With r2SCAN, we obtain for the (100) face of tetragonal Ni2CeP2 (I4/mmm) (3.9-Å-thick slab) a density of states within about 0.2 eV of the Fermi level of 0.655 states/eV per atom, a spin polarisation near the Fermi level of 39.68 % and a largest spin moment on one atom of 1.060 μB.
Calculations on the (110) face of cubic InZnNiPd (F-43m) (8.7-Å-thick slab) with GAM yield a density of states within about 0.2 eV of the Fermi level of 0.568 states/eV per atom.
Calculations on the (101) surface of Ta4VGe3 (I4/mcm) (11.1 Å film) with HISS yield a density of states within about 0.2 eV of the Fermi level of 0.306 states/eV per atom.
Calculations on tetragonal IrRuLaB2 (I-4m2) with r2SCAN yield a density of states within about 0.2 eV of the Fermi level of 0.243 states/eV per atom.